Computed values

[DFT-r2SCAN] Pa₂MoSi₂ in P4/mbm: volume = 20 Å³/atom
[DFT-r2SCAN] Mg3Co2Ga in Fd-3m: nearest neighbours (Co–Ga) = 2.46 Å, nearest neighbours (Mg–Co) = 2.81 Å
[DFT-r2SCAN] SrTa₄O₁₁ in P6₃22: mean Bader basin volume (Sr) = 16.5 Å³, mean Bader basin volume (Ta) = 9.0 Å³, mean Bader basin volume (O) = 13.7 Å³
[r2SCAN+rVV10] AgSbTe2 in R-3m: reflectance (450 nm) = 78 %, reflectance (550 nm) = 76 %, reflectance (633 nm) = 70 %, reflectance (650 nm) = 68 %
[DFT-HSE06] Ru₂FeSi in Fm3̄m: calculated band gap = 0.0 eV
[r2SCAN+U+rVV10] RbTlCuBr6 in P1: volume = 33 Å³/atom
[DFT-r2SCAN] α-NaCaAlF₆: mean Bader basin volume (Na) = 8.2 Å³, mean Bader basin volume (Ca) = 12.0 Å³, mean Bader basin volume (Al) = 3.0 Å³, mean Bader basin volume (F) = 15.1 Å³
[r2SCAN+rVV10] C₁₀H₁₀CuN₆O₆ in P1̄: bulk modulus = 20 GPa
[DFT-r2SCAN] Zr₂TaNi in P4/mmm: states at Fermi level with spin-orbit coupling = 0.71 per eV per atom, cohesive energy with spin-orbit coupling = 5.92 eV/atom
[DFT-r2SCAN] Ti5In2Ga in I4/mmm: states at the Fermi level = 0.77 per eV per atom
[DFT-r2SCAN] Ba₂Mg₄AlGe₃ in P4̄m2: quadrupole coupling size (Al) = 16.5 MHz, highest NQR line (Al) = 4.94 MHz
[r2SCAN+U] Ni₅(SeO₃)₄Cl₂ in P1̄: formation energy = -1.1 eV/atom